1. Al2Se2Te monolayer, α-In2Se3 structure, selenium-aluminum-tellurium-aluminum-selenium from the bottom, relaxed from a polar start, fourfold metal below and sixfold above: r2SCAN+rVV10 (remark: not checked against measurements; another form is lower than the polar one) Al-Se distance (Al with 4 neighbors) 2.47 Å, Al-Te distance (Al with 4 neighbors) 2.52 Å, Al-Se distance (Al with 6 neighbors) 2.51 Å, Al-Te distance (Al with 6 neighbors) 2.84 Å